First-principles data

At the r2SCAN level, MgCd3SeTe3 (P3m1) shows a length of lattice vector a of 4.547 Å, a cell length c of 14.85 Å, a theoretical density of 5.139 g/cm3 and an average nearest-neighbor distance of 2.757 Å. At the GW (G0W0 from PBE) level, cubic Zn3CaO4 (Pm-3m, No. 221) shows a calculated bandgap of 1.65 eV. At the PBEsol level, CaMg2Ag2 (I4/mmm) (+2% biaxial strain in the (100) plane) (remark: doubtful: the k-mesh, or the interpolation on it, may be too coarse) shows a strain energy Es of 2.890 meV per atom and a mean biaxial stress (tension positive) of 0.753 GPa. At the PBEsol level, hexagonal WS2O (P6/mmm, No. 191) shows a density of electronic states g(E) within roughly 0.4 eV on either side of the Fermi level of 0.373 states/eV per atom, an arithmetic mean of the Voigt and Reuss shear moduli of 64.20 GPa, a Young's modulus (Voigt–Reuss–Hill average) of 159.5 GPa, an elastic tensor component C11 of 191.9 GPa, an elastic tensor component C12 of 47.42 GPa and an elastic tensor component C13 of 20.10 GPa. At the SCAN level, LaTi2Zn4 (I4/mmm) (remark: doubtful: it includes the strain energy of another functional's geometry) shows a formation energy per atom of -0.34 eV/atom. At the rMS-RPBEl level, tetragonal HgMg3O4 (P4/mmm, No. 123) shows a V/N of 11.5 Å³ per atom. At the PBEsol level, tetragonal AuTa3 (P4/mmm, No. 123) shows an elastic tensor component C13 of 179.4 GPa, an elastic tensor component C33 of 259.2 GPa, an elastic tensor component C44 of 78.79 GPa, a Poisson's ratio (Hill) of 0.367, a longitudinal wave speed cL in a polycrystal of 4.097 km s⁻¹ and a transverse sound velocity vt of the polycrystalline aggregate of 1.877 km s⁻¹. At the MACE-MPA-0 (machine-learned potential) level, trigonal MoTi2HfN4 (P3m1, No. 156) (remark: without LO-TO splitting) shows a highest Γ-point phonon frequency of 595 cm-1. According to PBEsol, Ca2MgRu2 (Immm) has a lowest q = 0 optical phonon frequency ν_opt (minus sign if imaginary) of 81.56 cm-1. At the MACE-MPA-0 (machine-learned potential) level, tetragonal RuLaBN (P4/nmm, No. 129) (remark: without LO-TO splitting) shows a highest Γ-point phonon frequency of 878 cm-1. At the PBEsol+D3(BJ) level, orthorhombic BSeF (Amm2, No. 38) shows a V/N of 18.6 Å³ per atom. At the PBEsol level, cubic ZnHgRb2F6 (Fm-3m, No. 225) shows an average electron effective mass of 0.41 mₑ. According to PBEsol, cubic BiAgTl2Cl6 (Fm-3m, No. 225) has a V/N of 29.2 Å³ per atom. According to PBEsol+DMFT, orthorhombic IrAgNiCo (Pmm2, No. 25) (in the unit cell of CoNiAgCu) has a maximum long-time d-shell magnetic moment in the paramagnetic phase of 1.101 μB, a highest instantaneous on-site magnetic moment of the d electrons of 1.726 μB and a QP mass enhancement of 2.400. At the r2SCAN level, Zr6ZnSn (Pm-3) shows an EPC constant λ of 0.687 and an electron mean free path at 300 K of 2.422 nm. According to HSE06, NaAgIn2S4 (I-4) has a V/N of 25.8 Å³ per atom.